Computed values

Be2BF7 (space group #44)
functional: r2SCAN
formation energy: -3.28 eV per atom

AlInS3 (space group #161)
functional: HSE06
computed least direct gap: 2.69 eV

NiCaF5 (space group #12)
functional: r²SCAN+U
volume: 15.7 Å³ per atom

CrMnBr4 (space group #43)
functional: r²SCAN+U+rVV10
volume: 26.5 Å³ per atom

Sc2ClF5 (space group #44)
functional: r²SCAN+rVV10
volume: 15.9 Å³ per atom

Os2MnO6 (space group #149)
functional: r²SCAN+U
volume: 10.5 Å³ per atom

W2GdLiB6 (space group #6)
functional: r2SCAN
net magnetic moment: 0.00 μB per atom

CrScC2 (space group #194)
functional: r2SCAN
volume: 10.4 Å³ per atom

Mn3NiMg2O8 (space group #12), transition: Curie
functional: r²SCAN fit to orders, mean field
mean-field Curie temperature by the fit to orders: 159 K

2H-FeCuO2 (space group #194)
functional: r²SCAN+U
formation energy: -1.26 eV per atom
measured: FeCuO2 (R-3m): formation enthalpy = -512.9 kJ/mol (298 K)

Fe5La2Ge2 (space group #166)
functional: r2SCAN
net magnetic moment: 0.46 μB per atom

cubic perovskite CaCsBr3, start: r²SCAN
functional: GW (G₀W₀@r²SCAN)
computed band gap: 7.27 eV

LiMn2Ge2 (space group I4/mmm)
functional: r2SCAN
net magnetic moment: 0.00 μB per atom

Ca2CoRu3Si4 (space group P-4m2)
functional: r2SCAN
formation energy: -0.71 eV per atom

Fe9Ti3Si4 (space group #123)
functional: r2SCAN
largest atomic moment: 2.88 μB
magnetisation: 0.26 T
size of the spin polarisation at Fermi level: 91 %
lead of parallel spins over the best other order: 10 meV per magnetic atom

OsW (space group #51)
functional: PBE
density: 20.38 g/cm³
energy above competing phases: 125 meV/atom
cohesive energy: 8.31 eV/atom
states at Fermi level: 1.06 per eV per atom